* Si(110) surface with all other sites capped by H, band of the Ge-Si stretch of SiH3 bonded to Ge (one mode per cell) at the reacting site before the step SiH3* → SiH* + H2(g) (at two bonded surface atoms (Ge-SiH3 and Ge-H)), 1.3 nm² supercell: r2SCAN+rVV10 d_avg of the bonds involved in the stretching mode 2.391 Å, Cartesian IFC between the bonded atoms in the bond direction 8.0 eV/Å²
* bare Ru(0001) surface, band of the Ru-Ti stretch of Ti bonded to three Cl and Ru (mixed with the Ti-Cl stretch of Cl bonded to two Ru and Ti; one mode per cell) at the reacting site after the step TiCl4 → TiCl3* + Cl*, 1.0 nm² supercell: r2SCAN+rVV10 (remark: the product may have lower forms) d_avg of the bonds involved in the stretching mode 2.195 Å, Cartesian IFC between the bonded atoms in the bond direction 8.5 eV/Å², assigned motion's contribution to the vibrational band 45 %
* α-cristobalite SiO2(101) surface with 4.9 single silanol groups per nm², band of the O-H stretch of hydrogen-bonded OH bonded to Si (one mode per cell) at the reacting site after the step Zn-O-H* + Hf(NMe2)4 → Zn-O-Hf(NMe2)3* + HNMe2 (earlier: ZnMe2 binds at O-H and loses Me as CH4, then H2O replaces the grafted group's Me with OH, releasing CH4), 1.6 nm² supercell: DFT (PBEsol) (remark: the product may have lower forms) d_avg of the bonds involved in the stretching mode 1.040 Å
* InGaZnO4 (amorphous, surface OH: 6.9 nm⁻²), band of the Ga-O stretch of O bonded to Ga and Si (mixed with the Si-O stretch of O bonded to Ga and Si; 2 modes per cell) at the reacting site after the step O-H* + O-SiH2(NEt2)* → (O)2SiH2* + HNEt2 (earlier: SiH2(NEt2)2 binds at O-H and loses NEt2 as HNEt2), 1.2 nm² supercell: rev-vdW-DF2 (remark: one small patch, and a learned potential made the glass; the product may have lower forms) d_avg of the bonds involved in the stretching mode 1.812 Å
* bare Ir(111), band of the antisymmetric B-F stretch of F bonded to B (one mode per cell) at the reacting site before the step F* + BF2* → BF3 (earlier: BF3 dissociates at its bond to F), 1.0 nm² cell: r2SCAN+rVV10 d_avg of the bonds involved in the stretching mode 1.324 Å, Cartesian IFC between the bonded atoms in the bond direction 32.4 eV/Å²
* β-Si3N4(0001) with 6.0 NH2 and 6.0 NH per nm², band of the symmetric N-H stretch of NH2 bonded to Si (one mode per cell) at the reacting site after the step N-H* + Hf(NMe2)4 → N-Hf(NMe2)3* + HNMe2, 1.5 nm² cell: rev-vdW-DF2 (remark: the product may have lower forms) d_avg of the bonds involved in the stretching mode 1.023 Å
* hydroxylated m-HfO2(-111) with 2.3 terminal and 2.3 bridging OH groups per nm², band of the Hf-O stretch of O bonded to Hf and Mo (mixed with the antisymmetric Hf-O stretch of O bonded to three Hf and Mo; the higher in wavenumber of 2 such; 2 modes per cell) at the reacting site after the step O-H* + O-MoO2Cl* → (O)2MoO2* + HCl (earlier: MoO2Cl2 binds at O-H and loses Cl as HCl), 1.3 nm² supercell: DFT (PBEsol) (remark: other bonds also changed, which the equation doesn't show; the product may have lower forms) d_avg of the bonds involved in the stretching mode 2.089 Å
* (10-10) face of AlN whose topmost Al atoms each carry one OH and whose topmost N atoms each carry one H, band of the symmetric C-H stretch of CH3 bonded to N (5 modes per cell) at the reacting site after the step O-H* + Hf(NMe2)4 → O-Hf(NMe2)3* + HNMe2, 0.9 nm² supercell: DFT (PBEsol) (remark: the product may have lower forms) d_avg of the bonds involved in the stretching mode 1.115 Å
* bare W(110) surface, band of the symmetric Mo-C stretch of C bonded to Mo and O (one mode per cell) at the reacting site after the step Mo(CO)6 → Mo(CO)5* + CO*, 1.1 nm² supercell: rev-vdW-DF2 (remark: the product may have lower forms) d_avg of the bonds involved in the stretching mode 2.039 Å
* bare (-111) surface of monoclinic ZrO2, band of the Hf-Cl stretch of Cl bonded to Hf (one mode per cell) at the reacting site before the step HfCl3* → HfCl2* + Cl* (earlier: HfCl4 dissociates at its bond to Cl), 1.3 nm² supercell: rev-vdW-DF2 d_avg of the bonds involved in the stretching mode 2.326 Å
* bare Al(111) surface, band of the antisymmetric N-C stretch of CH3 bonded to N (mixed with the rock of CH3 bonded to N; the higher in wavenumber of 2 such; one mode per cell) at the reacting site before the step SiMe3* → SiMe2* + Me* (earlier: SiMe3(NMe2) dissociates at its bond to NMe2), 1.1 nm² supercell: r2SCAN+rVV10 d_avg of the bonds involved in the stretching mode 1.474 Å, Cartesian IFC between the bonded atoms in the bond direction 17.3 eV/Å², assigned motion's contribution to the vibrational band 55 %
* bare Rh(111) surface, band of the antisymmetric N-C stretch of CH3 bonded to N (mixed with the rock of CH3 bonded to N; the higher in wavenumber of 2 such; one mode per cell) at the reacting site before the step NMe2* + H* → HNMe2 (earlier: HNMe2 dissociates at a bond to H), 1.0 nm² supercell: rev-vdW-DF2 d_avg of the bonds involved in the stretching mode 1.471 Å